DFT results

Calculations on a surface In atom (bonded to 5 O, and to Cl of the adsorbate; 0.8 Å below the adsorbate-free surface's top heavy atom; one of 2 alike) beside reacted SiHCl3 (split into Cl2HSi (on O) and Cl (on In)) on adsorbate-free In2O3(111) in the bixbyite structure (adsorption density 0.56 nm⁻²) with HSE06 ΔSCF on r²SCAN+rVV10 geometries (remark: its lab check passed, but had no case like this; other products may be lower) yield an indium 3d5/2 core-electron binding energy shift (ΔCEBE) from the same level in the substrate of -0.04 eV.